We ran HSEsol+SOC on rhombohedral CuGaW$_{2}$O$_{6}$ in R3 and found that its volume is 10.2 Å³/atom.